With PBE, we obtain for Pb6S5Se (space group P-3m1) (+3% biaxial strain in the (0001) plane) (remark: doubtful: the gap is so narrow that the bands may be inverted) a conduction-band effective mass of 0.16 m_0.
With PBE, we obtain for Ba3Ti2SnO9 (space group Cmmm) (uniaxial [100] strain of +1.2%) a conduction-band effective mass of 2.37 m_0.
Calculations on a sheet of MgSnBr6 with LDA+U (remark: doubtful) yield a conduction-band effective mass of 0.82 m_0.
With PBE, we obtain for caesium peroxide (space group Immm) (uniaxial [001] strain of +2%) a conduction-band effective mass of 0.60 m_0.
Calculations on Sr2SnTiO6 (space group Fm-3m) (pressurized to 15 GPa) with PBEsol (remark: doubtful) yield a conduction-band effective mass of 2.92 m_0.
With revPBE+D3(BJ), we obtain for Ga3PAsSb (space group Imm2) a conduction-band effective mass of 0.05 m_0.
Calculations on Rh2O3(II)-type diindium trioxide (under biaxial strain of +1.5% in the (001) plane) with LDA yield a conduction-band effective mass of 0.12 m_0. In experiments on unstrained In2O3 (Ia-3), the electron mass is 0.3 m_e (crystalline).
Calculations on TiSi3O8 (space group P2/m) with PBE yield a conduction-band effective mass of 1.09 m_0.
With PBEsol, we obtain for Pb2ZrSnO6 (space group P4mm) a conduction-band effective mass of 0.37 m_0.
With PBE, we obtain for HfMoTiO6 (space group Imm2) (remark: doubtful) a conduction-band effective mass of 2.96 m_0.
Calculations on TiSi3C4 (space group P3m1) (uniaxial [11-20] strain of -3%) with GFN1-xTB (tight binding) yield a conduction-band effective mass of 1.43 m_0.
Calculations on WMo3Se8 (space group Pmm2) (under biaxial strain of +0.75% in the (010) plane) with GLLB-SC (remark: doubtful) yield a conduction-band effective mass of 0.69 m_0.
Calculations on InGaAl4N6 (space group P3m1) (+1.5% equibiaxial strain in (0001), other strain components zero) with PBE yield a conduction-band effective mass of 0.27 m_0.
With LDA, we obtain for MgWO4 (space group I41/amd) a conduction-band effective mass of 1.59 m_0.
With rev-vdW-DF2, we obtain for NaLiNb2O6 (space group R3) (+2.4% biaxial strain in the (0001) plane) (remark: doubtful: the k-points may have missed a band edge, or a crossing of bands) a conduction-band effective mass of 1.17 m_0.
With rev-vdW-DF2, we obtain for WMo3Te8 (space group Pmm2) (remark: doubtful) a conduction-band effective mass of 0.49 m_0.